| compound | case | functional | remark | initial-state In 1s core-level shift (CLS) from the mean In binding energy in the defect-free film [eV] | initial-state chemical shift of the In 1s XPS binding energy from the same atom's defect-free value [eV] |
|---|---|---|---|---|---|
| amorphous In-Ga-Zn-O (In:Ga:Zn = 2:1:2) | In atom (bonded to 5 O; 2.54 Å from the defect) at interstitial H (charge -1; as a hydroxyl; nearest metals Zn at 2.4 Å, In at 2.5 Å, Zn at 2.6 Å, Zn at 3.0 Å and In at 3.0 Å) | DFT (r2SCAN) | not checked against measurements; a learned potential made the glass; it may ionize in a larger cell; metals trap two of the electrons, and in HSE06 such forms are almost never as stable as charge +1; includes a lasting rearrangement of the glass; without the cell's charged background, about 0.2 eV higher per unit of positive charge; with the core hole its sign may differ | 0.15 | 0.18 |
| amorphous In-Ga-Zn-O (In:Ga:Zn = 3:2:1) | In atom (neighbours O at 2.11, 2.19, 2.19, 2.19 and 2.25 Å; H at 1.89 Å; nearest metal Ga at 3.07 Å; 1.89 Å from the defect) at an O vacancy holding one H (charge -1; as H on metal; the missing O was bonded to 2 In and 1 Ga; nearest metals In at 1.9 Å, In at 2.1 Å, Ga at 2.4 Å, Ga at 3.3 Å and Ga at 3.4 Å) | DFT (r2SCAN) | not checked against measurements; a learned potential made the glass; it may ionize in a larger cell; metals trap two of the electrons, and in HSE06 such forms are almost never as stable as charge +1; without the cell's charged background, about 0.2 eV higher per unit of positive charge; with the core hole its sign may differ | -0.13 | 0.15 |
| amorphous In-Zn-O with In:Zn = 1:1 | In atom (bonded to 5 O and 1 H; to 5 O without the defect; 2.16 Å from the defect) at interstitial H (charge -1; as H on metal; nearest metals In at 1.9 Å, Zn at 2.0 Å, In at 2.2 Å, In at 3.0 Å and In at 3.4 Å) | DFT (r2SCAN) | not checked against measurements; a learned potential made the glass; usually not the lowest form at this charge; includes a lasting rearrangement of the glass; without the cell's charged background, about 0.2 eV higher per unit of positive charge; with the core hole its sign may differ | 0.11 | -0.03 |
| amorphous In-Ga-Zn-O (In:Ga:Zn = 3:1:2) | In atom (bonded to 7 O; to 5 O without the defect; 2.85 Å from the defect) at interstitial H (charge +1; as a hydroxyl; nearest metals Zn at 2.5 Å, In at 2.5 Å, In at 2.8 Å, In at 2.9 Å and Ga at 2.9 Å) | DFT (r2SCAN) | not checked against measurements; a learned potential made the glass; without the cell's charged background, about 0.2 eV higher per unit of positive charge; with the core hole its sign may differ | 0.37 | 0.17 |